[rVV10] monoclinic Sn2O3 (tin sesquioxide) in C2/m, No. 12, two-dimensional structure, 2-layer slab: cleaving energy = 0.50 J/m²
[rVV10] monoclinic Sb2S3 (antimony trisulfide) in P21/c, No. 14, two-dimensional structure, number of layers: 1 (remark: doubtful: it relaxed to a cell whose proportions differ from the given one's by over 8%): cleaving energy = 0.41 J/m²
[rVV10] MgPbBr4 in P2/m, sheet, 2 layers: cleaving energy = 0.24 J/m²
[rVV10] monoclinic TaW2SnS8 in Cm, No. 8, two-dimensional structure, number of layers: 1: cleaving energy = 0.44 J/m²
[rVV10] monoclinic NbMo2Se4Te2 in Cm, No. 8, two-dimensional structure, number of layers: 1: cleaving energy = 0.45 J/m²
[DFT (LDA)] H4NI in P4/nmm, sheet, 1 layer: cleaving energy = 0.29 J/m²
[PET-MAD-S 1.6+D3(BJ) (machine-learned potential)] hexagonal CdBr2 (cadmium bromide) in P63mc, No. 186, two-dimensional structure, 2-layer slab: cleaving energy = 0.24 J/m²
[r2SCAN+D3(BJ)] monoclinic NbSe2I2 in C2/m, No. 12, two-dimensional structure, 2-layer slab: cleaving energy = 0.25 J/m²
[rVV10] NbPtS2Se2 in Pm, sheet, 5 layers: cleaving energy = 0.52 J/m²
[HSE06+D3] monoclinic ZrSn3S7Se in Pm, No. 6, two-dimensional structure, 2-layer slab: cleaving energy = 0.23 J/m²
[rVV10] hexagonal SnAt2 in P63mc, No. 186, two-dimensional structure, 2-layer slab: cleaving energy = 0.31 J/m²
[rVV10] hexagonal Ta3TeI7 in P63mc, No. 186, two-dimensional structure, 2-layer slab: cleaving energy = 0.40 J/m²